Calculated properties

According to vdW-DF-cx, a nanosheet of magnesium iodide (MgI₂) (uniaxial strain of +0.8% in the sheet plane, transverse to the shortest primitive vector) has an energy relative to the unstrained cell of 0.328 meV/atom and a uniaxial stress, positive in tension of 0.258 N/m.
At the rev-vdW-DF2 level, GeBi₃SbTe₇ in P3m1, trigonal (ε_biax = +1.5% in the (0001) plane) shows an energy relative to the unstrained cell of 2.715 meV/atom and a mean in-plane stress, positive in tension of 0.942 GPa.